Within DFT-LDA, Cs2SrSn2SeS3 in Cm (remark: doubtful: it includes the strain energy of another functional's geometry) is found to have a ΔE_mix vs. C2/m Cs2SrSn2Se4 and C2/m Cs2SrSn2S4 of 1.538 meV/atom.